[SevenNet-l3i5 (machine-learned potential)] Hg₅SSeTe₃ [No. 160], uniaxial [0001] strain of -1%: lowest ω_opt(Γ) (< 0 if imaginary) = 12.70 1/cm